Computed values

| Formula | Symmetry | Case | Method | Remark | Result |
|---|---|---|---|---|---|
| bare monoclinic-phase ZrO₂ (1̄11) substrate | - | surface O atom (bonded to 2 Zr, and to Si of the adsorbate; level with the adsorbate-free surface's top heavy atom) beside intact adsorbed SiCl4, surface coverage 0.75 nm⁻² | HSE06 ΔSCF on r2SCAN+rVV10 geometries | its lab check passed, but had no case like this; at best metastable, as a reacted form is lower | E_B(O 1s) (adsorbate-free surface E_vac = 0, calibrated to one experimental line) 535.59 eV; O 1s core-level shift with respect to the substrate line 0.41 eV |
| a free-standing (100) film of 6 cation layers cut from cubic (fluorite, Fm-3m) CeO2 | - | with 1 HF taken up on each face per 29 Å² cell | PBEsol on r2SCAN+rVV10 geometries | not checked against measurements; sensitive to the arrangement of H | absolute value of the vacuum-level discontinuity across the film 0.00 eV |
| amorphous In-Ga-O with In:Ga = 3:1 | - | O atom (bonded to 3 In and 1 Ga; 3.74 Å from the defect) at an O vacancy holding two H (charge +2; as one H on metal and a hydroxyl; the missing O was bonded to 3 In and 1 Ga; nearest metals Ga at 2.0 Å, In at 2.1 Å, In at 2.2 Å, In at 2.4 Å and In at 3.6 Å) | LAK on r2SCAN geometries | such values missed their lab check; a learned potential made the glass | ¹⁷O quadrupole coupling constant (C_Q) 2.07 MHz |
| gaseous Zr(hmds)2(NMe2)Cl | - | from the crystal with space group P21/c, 8 formula units per primitive cell | rev-vdW-DF2 | - | molecular dipole moment 2.20 D; mean Zr–Cl bond distance 2.427 Å; mean Zr–N bond distance 2.065 Å |
| interstitial O in amorphous In-Ga oxide (In:Ga = 1:5) | - | at a site where it rests at charge 0 as a peroxide ion, with O bonded to Ga at 2.00 Å, Ga at 2.09 Å, and O bonded to Ga at 1.87 Å, Ga at 1.99 Å | DFT (r2SCAN) | a learned potential made the glass; not checked against measurements, and a related check on crystals missed; a single hole may be bound too weakly; one site in one model; includes a lasting rearrangement of the glass | (1−/0) acceptor level below the conduction band 0.81 eV; (1−/0) acceptor level above the valence band 1.28 eV |
| reaction Al(MeCp)I2* → AlI2* + (MeCp)* on Al-terminated D023-ZrAl3(110) | - | - | harmonic transition-state theory on RPBE//rev-vdW-DF2 | - | 200 °C forward rate constant, log10(k/s⁻¹) 10.8; 300 °C forward rate constant, log10(k/s⁻¹) 11.1; 400 °C forward rate constant, log10(k/s⁻¹) 11.3; log10 of the backward rate constant in site⁻¹ s⁻¹ at 300 °C and unit coverages 6.8; log10 of the reactive uptake coefficient per gas-surface collision at T = 300 °C 0.0 |
| C on Ga's site with added H near the interface of Si3N4 on the polar faces of GaN | - | in the GaN, 5.7 Å away from interface 1 with Si₃N₄, gallium face (0001) | DFT (r2SCAN) | one site in one model; not checked against measurements | H binding energy at fixed charge state q = 0 (free-atom reference, positive = bound) 3.42 eV; binding energy with respect to free atomic hydrogen for a Fermi level at the GaN conduction-band edge (positive means favourable) 3.26 eV |
| CoCl₂ + Si₂H₆ → Co(SiH₃)Cl + SiH₃Cl (silylation, gas phase) | - | - | CCSD(T)//ωB97X-D3(BJ) | not checked against measurements; its basis overbinds saddles with such heavy atoms, so the barrier is probably too low | Δ‡H at 298 K (quartet path, vs. separated reactants) 76.6 kJ mol⁻¹ |
| [Ni(C₁₀H₁₂N₂O₈)(OH)]³⁻ anion in water | - | octahedral, triplet, ligand bound by 2 amine N and 3 carboxyl O; ligand, in any protonation state: ethylenediaminetetraacetate | ωB97M-V/SMD//B3LYP-D4 with no outer waters | - | lowest Ni–O(carboxyl) Wiberg bond index 0.15; largest Wiberg bond index between Ni and a carboxyl O of the ligand 0.17; Wiberg bond index (WBI) for Ni–N(amine) 0.16; WBI of the Ni–O(hydroxide) bond 0.25 |
| Si₂Cl₆* scission to SiCl₂SiCl₃* + Cl* over Ni-terminated δ-phase Ni₂Si (100) (lattice axes b < a < c) carrying 3.8 preadsorbed CO per nm² | - | surface cell area 1.05 nm² | r2SCAN+rVV10//rev-vdW-DF2 | the same calculation in rev-vdW-DF2 missed its lab check on clean surfaces' barriers; the layer rearranges into a higher form than its reference, and a lower one may exist; DFT didn't follow the whole path; it binds differently on the clean surface; the clean surface's value is doubtful | transition-state energy relative to that on the clean surface, both referenced to the gas phase 0.75 eV |
| bare, distorted (100) surface of cubic TaN | - | surface Ta atom (bonded to H and 5 N; 0.6 Å below the adsorbate-free surface's top heavy atom) beside intact adsorbed SiH(NMe2)3, surface coverage 0.65 nm⁻² | r2SCAN+rVV10 | the thin slab distorts; the surface is metastable, as it has a lower form | Ta–H bond length 2.05 Å; min. Ta-N bond distance 2.19 Å; longest Ta-N bond distance 2.35 Å |
| interstitial Ga near the interface of amorphous Al2O3 on amorphous InGaZn4O7 | - | 1.0 Å into the amorphous InGaZn4O7 from interface 1, bonded to 5 O at charge +3, bonded to 3 O + 1 Zn at charge +1 | DFT (r2SCAN) | one site in one model; shallow levels aren't counted; includes a wider rearrangement of the stack; the defect moves or rebonds away from this site | thermodynamically stable charge state for all Fermi levels in the gap of amorphous InGaZn₄O₇ 3 e |
| Mo3Al | Pm-3n | Re migration by the vacancy mechanism, on Mo's site, paired with a vacancy of Mo | PBEsol on r2SCAN geometries | not checked against measurements; an upper bound; activation energies built on it missed their lab check | energy barrier for migration parallel to [100] 3.53 eV; upper bound on the migration barrier for three-dimensional diffusion 3.84 eV; peak energy of the highest impurity–vacancy exchange step, measured from the most strongly bound impurity–vacancy pair 2.25 eV |
| ZrSiO4 | I41/amd | Al on Si's site, charge 0, spin 1/2, about Cs symmetry, nucleus: Zr with 8 O at 2.10 to 2.36 Å, 2.36 Å from the atom with the most spin | hybrid DFT (HSE06) | a lower, rearranged state exists; the isotropic part lacks core polarization | axial hyperfine parameter b of ⁹¹Zr (defined by A∥ = a + 2b) 0.34 MHz |
| clean Si(111)-2×2 adatom surface | - | reaction GeH3SiH3(g) → GeH3* + SiH3* (dissociative adsorption; GeH3 goes to the Si adatom and SiH3 to the Si rest atom) at an adatom and the nearest rest atom (bare Si and bare Si), 1.54 nm² surface cell | r2SCAN+rVV10 | this method missed its lab check on barriers | activation barrier from the adsorbed state 0.44 eV; ΔE_TS with reactants at infinite separation as reference 0.07 eV; reverse reaction barrier 2.23 eV; E_a,overall (largest energy increase from any state to a later one) 0.44 eV |
| H-covered 4H-SiC(0001̄) with one adatom bound to each topmost C | - | etch step (*Si)3CH + CH3(g) → (*Si)3C• + CH4(g) (CH3• taking H), 0.98 nm² surface cell | transition-state theory on HSE06-D3(BJ)//r2SCAN+rVV10 | this method missed its lab check on barriers; on the hexagonally stacked one of this polytype's two terraces; semilocal DFT tends to lower or remove radicals' barriers | log10(r/s⁻¹) for barrier crossing per vacant site from the gas at 1 Torr and 25 °C 1.5; log10(r/s⁻¹) for barrier crossing per vacant site from the gas at 1 Torr and 250 °C 2.5; log10(r/s⁻¹) for barrier crossing per vacant site from the gas at 1 Torr and 600 °C 3.3; log10(k/s⁻¹) for barrier crossing from the adsorbed state at 25 °C 6.6; log10(k/s⁻¹) for barrier crossing from the adsorbed state at 250 °C 8.3 |
| homogeneous gas-phase protolytic reaction between Al(C₂H₅)(NH₂)₂ and NH₃ producing Al(NH₂)₃ and C₂H₆ | - | - | CCSD(T)//ωB97X-D3(BJ) | - | ΔH_r(T = 298 K) -93.1 kJ mol⁻¹ |
| α-aluminium oxide | - | lanthanum–gallium defect pair (La_{Al}–Ga_{Al}), charge +2, spin 1, about C1 symmetry, nucleus: O with 3 Al at 1.86 to 1.95 Å, 1 O at 2.11 Å and 1 La at 2.23 Å, 5.31 Å from the atom with the most spin | hybrid DFT (HSE06) | - | ¹⁷O principal hyperfine coupling constant (smallest in magnitude) -7.01 MHz; ¹⁷O principal hyperfine coupling constant (middle by magnitude) -7.32 MHz; ¹⁷O A-tensor eigenvalue of largest magnitude -92.6 MHz; core spin-polarisation contribution to A_iso(¹⁷O) 23.9 MHz |
| rutile stannic oxide | - | zinc–nitrogen defect pair (Zn_{Sn}–N_{O}), charge -2, spin 1/2, about C2v symmetry, nucleus: Sn with 5 O at 2.07 to 2.10 Å and 1 N at 2.08 Å, 2.08 Å from the atom with the most spin, mean of 2 alike | hybrid DFT (HSE06) | - | Voronoi spin population of the atom -0.004 electrons; l = 0 projected spin population in the atom's PAW sphere -0.011 electrons; integrated p spin density inside the atomic PAW sphere -0.008 electrons; N_d↑ − N_d↓ in the atom's PAW sphere 0.005 electrons; f-orbital spin population in the atom's PAW sphere 0.005 electrons |
| As dangling bond (back-bonded to two Ga) near the Al₂O₃/As-terminated GaAs(001) interface | - | 0.7 Å into the GaAs from interface 1, the upper As-terminated (001) face of GaAs against Al2O3, total charge +1, reaction: As-H → bare As + H in a nearby bond | HISS + transition-state theory with a kT/h prefactor | one path at one site in one model; a route with other bond changes is lower; the bonds that change differ from those named; not checked against measurements | common logarithm of the zero-point-corrected back-reaction rate in s⁻¹ at 125 °C 3.5; common logarithm of the zero-point-corrected back-reaction rate in s⁻¹ at 400 °C 7.5 |
| amorphous In-Ga-Zn oxide (In:Ga:Zn = 3:1:1) | - | O atom (neighbours Ga at 1.85 Å (which has 4 O), Ga at 1.87 Å (4 O), In at 2.12 Å (5 O); 2.42 Å from the defect) at an O vacancy (charge +2; the missing O was bonded to 2 In and 1 Ga; nearest metals Ga at 2.1 Å, In at 2.2 Å, In at 2.3 Å, In at 3.2 Å and Zn at 3.3 Å), 1 eV broadening, energy scale calibrated to ZnO's measured peak | LAK with a full core hole on r2SCAN geometries | such values missed their lab check; a learned potential made the glass; includes a lasting rearrangement of the glass | O K-edge XANES onset energy at σ = 0.25 Mb 532.38 eV; centre of gravity of the oxygen K-edge X-ray absorption spectrum over 528–548 eV 538.48 eV; photon energy at the only peak of the oxygen K-edge X-ray absorption spectrum 535.3 eV |
| monoclinic arsenic(III) selenide | P2₁/c, monoclinic | nickel at an interstitial site, at the chemical-potential limit giving the lowest formation energy, Δμ(Ni) = -0.76 eV (elemental reference) | r2SCAN+rVV10 with HSE06 band edges | a lower state may be missing; not checked against measurements | formation energy with the Fermi level at midgap 1.00 eV |
| gas-phase dissociation BMe2(Me-amd)⁺ → BMe(Me-amd) + CH3⁺ | - | Me-amd: N,N'-dimethylacetamidinato | ωB97M-V//ωB97X-D3(BJ) | not checked against measurements | energy of dissociation at 0 K 5.50 eV |
| wurtzite AlN with Li on 4.17% of the cation sites and Ta on 4.17% of the cation sites | - | stress-free, one quasi-random Al44Li2Ta2N48 cell, lowest unconstrained path found for polarization reversal in 48 formula units | r2SCAN+rVV10 | not checked against measurements | switching barrier E_b 77.4 meV per formula unit |